Computed values

| compound | symmetry | case | functional | remark | result |
|---|---|---|---|---|---|
| ZrPd2Ga | P63/mmc | - | r2SCAN+D3(BJ)-ATM | - | near-Fermi-level density of states (DOS, window half-width ≈ 0.2 eV) 0.572 states/eV per atom |
| ordered GeS0.5Te0.5 | I-42d | - | AM05 | - | near-Fermi-level density of states (DOS, window half-width ≈ 0.2 eV) 0.375 states/eV per atom |
| BaAuInGa2 | Imm2 | at the lattice parameters of BaZnInGa2 | r²SCAN | - | near-Fermi-level density of states (DOS, window half-width ≈ 0.2 eV) 0.371 states/eV per atom; Drude plasma energy ħω_p averaged over directions 5.324 eV; (ρλ)_avg over directions 14.46 10⁻¹⁶ Ω m² |
| Be5Zn | F-43m | - | TPSS | - | near-Fermi-level density of states (DOS, window half-width ≈ 0.2 eV) 0.114 states/eV per atom |
| ordered Ba0.5Sr0.5Zn2 | P6/mmm | at the lattice parameters of BaSrAu4 | HSE | - | near-Fermi-level density of states (DOS, window half-width ≈ 0.2 eV) 0.778 states/eV per atom |
| TaW2 | Cmmm | - | BLYP | - | near-Fermi-level density of states (DOS, window half-width ≈ 0.2 eV) 0.432 states/eV per atom |
| Tl2HgTe2 | P21/m | - | AM05 | - | near-Fermi-level density of states (DOS, window half-width ≈ 0.2 eV) 0.442 states/eV per atom |
| Ti2VPd | P42/mmc | - | GGA-PBEsol | - | near-Fermi-level density of states (DOS, window half-width ≈ 0.2 eV) 0.990 states/eV per atom; shear modulus (VRH average) 71.60 GPa; modulus of elasticity (Hill average) 188.4 GPa; C11 286.9 GPa; C12 100.2 GPa; C13 111.2 GPa |
| gallium bismuthide (GaBi) | Fm-3m | - | PBEsol+D3(BJ) | - | near-Fermi-level density of states (DOS, window half-width ≈ 0.2 eV) 0.537 states/eV per atom; mean carrier speed at the Fermi energy 12.88 10⁵ m/s |
| Y6Al2C | Fm-3m | at the lattice parameters of Y6Al2O | HSE | - | near-Fermi-level density of states (DOS, window half-width ≈ 0.2 eV) 0.571 states/eV per atom |
| CaGa3Al | I4mm | pressure: 8 GPa | GGA-PBEsol | - | near-Fermi-level density of states (DOS, window half-width ≈ 0.2 eV) 0.178 states/eV per atom |
| LaCuGa2Al | Imm2 | - | HSE | - | near-Fermi-level density of states (DOS, window half-width ≈ 0.2 eV) 0.225 states/eV per atom |
| SrCuGe | P63/mmc | - | HSE | - | near-Fermi-level density of states (DOS, window half-width ≈ 0.2 eV) 0.466 states/eV per atom |
| Y4Ga2Al | R-3m | - | LDA | - | near-Fermi-level density of states (DOS, window half-width ≈ 0.2 eV) 0.866 states/eV per atom |
| Sc4LiCu | Cmmm | - | r2SCAN+SOC | - | near-Fermi-level density of states (DOS, window half-width ≈ 0.2 eV) 0.934 states/eV per atom; maximum site-projected spin moment 0.392 μ_B; max. abs. orbital moment on a single atom 0.003 μ_B |
| FeMn3B2 | Fmm2 | +2% biaxial strain in the (001) plane, other dimensions held | HSE12s | - | near-Fermi-level density of states (DOS, window half-width ≈ 0.2 eV) 0.289 states/eV per atom; strain energy 16.18 meV per atom; half-trace of the in-plane stress tensor (compression negative) 14.70 GPa |
| Sr2K2NiO2Se2 | I4/mmm | - | GGA-PBEsol | - | near-Fermi-level density of states (DOS, window half-width ≈ 0.2 eV) 0.516 states/eV per atom; spin polarisation of the electronic states near the Fermi level -79.00 %; maximum site-projected spin moment 0.972 μ_B |
| YAuZn2Ge | I4mm | - | MS2 | - | near-Fermi-level density of states (DOS, window half-width ≈ 0.2 eV) 0.291 states/eV per atom |
| Ga3Al2N4As | R3m | - | HSE | doubtful | near-Fermi-level density of states (DOS, window half-width ≈ 0.2 eV) 0.093 states/eV per atom |
| YScCTe | P63mc | at the lattice parameters of YScCSe | r²SCAN | - | near-Fermi-level density of states (DOS, window half-width ≈ 0.2 eV) 0.130 states/eV per atom |
| Pd2Te | P63/mmc | - | HSE | - | near-Fermi-level density of states (DOS, window half-width ≈ 0.2 eV) 0.554 states/eV per atom |
| Ta4Au | Fmmm | (010) biaxial strain, ε = -1% | GGA-PBEsol | - | near-Fermi-level density of states (DOS, window half-width ≈ 0.2 eV) 0.900 states/eV per atom; strain energy 2.113 meV per atom; half-trace of the in-plane stress tensor (compression negative) -2.649 GPa |
| Ru2Al3 | I4/mmm | under uniaxial strain of -1% in the [100] direction | HSE | - | near-Fermi-level density of states (DOS, window half-width ≈ 0.2 eV) 0.182 states/eV per atom; strain energy 1.342 meV per atom; uniaxial normal stress (compression negative) -3.229 GPa |
| GaB2NSb2 | P3m1 | - | MS2 | - | near-Fermi-level density of states (DOS, window half-width ≈ 0.2 eV) 0.082 states/eV per atom |